{"formula": "Pt2 Se4 Te4 Ti1 Zr1", "case": "2D slab", "xc": "MACE-MPA-0 (machine-learned potential)", "mixing energy relative to isostructural TiPtSe2Te2 and ZrPtSe2Te2 sheets [meV per atom]": 3.364}